Q: What does HSE06 on r2SCAN+rVV10 geometries give for HfS₂:Ta (space group P-3m1) with Ta substituting 11.1% of Hf, [Ta_Hf] = 1.7×10²¹ cm⁻³ (layered bulk, periodic dopants (q = 0), undoped r2SCAN+rVV10 cell, w/o SOC) (remark: not checked against measurements; its carriers are neither clearly free nor bound)?
A: The theoretical centroid of the majority-spin Ta d-derived in-gap level, measured from the valence band maximum is 1.45 eV, the theoretical lower edge of the majority-spin in-gap Ta d band relative to the VBM is 1.43 eV, the theoretical top of the spin-majority Ta d states within the gap relative to the valence band maximum is 1.47 eV, the percent occupancy of the majority-spin Ta d level in the forbidden gap is 80 % and the Ta contribution to the Ta d level within the band gap, majority-spin channel is 44 %.

Q: What does TASK on r2SCAN geometries give for tantalum-doped rutile GeO₂ (P42/mnm), 2.08% Ge-site substitution, 7.5×10²⁰ cm⁻³ (non-SOC calculation, ordered array of neutral impurities, host at its undoped r2SCAN lattice constants) (remark: not checked against measurements)?
A: The theoretical centroid of the majority-spin Ta d-derived in-gap level, measured from the valence band maximum is 3.39 eV, the theoretical lower edge of the majority-spin in-gap Ta d band relative to the VBM is 3.38 eV, the theoretical top of the spin-majority Ta d states within the gap relative to the valence band maximum is 3.39 eV, the percent occupancy of the majority-spin Ta d level in the forbidden gap is 96 % and the Ta contribution to the Ta d level within the band gap, majority-spin channel is 77 %.